| Crystal | Space group | Case | Theory | Remark | Lowest optical phonon at the zone centre (negative if imaginary) [cm⁻¹] |
|---|---|---|---|---|---|
| WMo₂C₃ | P6̄m2 | - | PET-OMat-S (machine-learned potential) | - | 153.9 |
| Ti₂Ni₂GeSi | Pmn2₁ | - | SevenNet-l3i5 (machine-learned potential) | - | 111.2 |
| PdNi3 | Pmmm | - | MACE-MPA-0 (machine-learned potential) | - | 122.1 |
| HfSn₂S₆ | C2/m | - | PET-OMAD-S+D3(BJ) (machine-learned potential) | - | 42.66 |
| CoNiAl₂ | Pmc2₁ | - | EAM (force field) | doubtful: it relaxed to a cell whose proportions differ from the given one's by over 8% | -69.54 |
| Mn₂SbBi | P6̄m2 | - | SevenNet-0 (machine-learned potential) | - | 77.85 |
| ordered GaP₀.₄As₀.₆ | Imm2 | - | PET-OMAD-S+D3(BJ) (machine-learned potential) | - | 60.39 |
| Ga₃Al₂As₃Sb₂ | I4̄m2 | - | DFT (PBE) | - | 50.82 |
| TaWC | P3m1 | - | PET-MAD-S 1.6 (machine-learned potential) | - | 104.2 |
| Hg₃Zn₂SeTe₄ | R3m | - | MACE-MPA-0 (machine-learned potential) | - | 19.82 |
| In₃Ga₂PAs₄ | Imm2 | - | DFT (PBE) | - | 44.09 |
| YSc₂AlN₄ | C2/m | - | DFT (PBE) | - | -107.8 |
| Fe₃Ni₂ | R3̄m | - | EAM (force field) | - | 178.0 |
| LiSbSe₂ | P4/nmm | - | MACE-MPA-0+D3(BJ) (machine-learned potential) | - | 12.53 |
| Bi₂Te₂S | R3̄m | two-dimensional (2D) nanosheet, N = 2 layers | PET-OMAD-S+D3(BJ) (machine-learned potential) | - | 15.91 |
| RhCo₂ | P3̄m1 | - | SevenNet-0 (machine-learned potential) | - | 87.39 |
| Hf2Zr2C3N | R-3m | - | PET-MAD-S 1.6 (machine-learned potential) | - | 80.47 |
| Cd₂Zn₃S₃Se₂ | R3m | - | DFT-LDA | - | 31.38 |
| ordered Sb₂Se₁.₅Te₁.₅ | Pm | - | MACE-MPA-0+D3(BJ) (machine-learned potential) | - | 50.92 |
| BVS₄ | I4̄ | - | DFT (PBEsol) | - | 66.97 |
| TiCu | Pnma | - | EAM (force field) | doubtful: it relaxed to a cell whose proportions differ from the given one's by over 8% | 81.00 |
| W2Mo3S3Se7 | Cm | - | PET-OMAD-S+D3(BJ) (machine-learned potential) | - | 53.14 |
| Bi₂Sb₂S₃Te₃ | C2/m | - | optB88-vdW | - | -61.99 |
| carbon (C) | R3̄m | two-dimensional (2D) nanosheet, 1-layer | optB86b-vdW | - | 862.5 |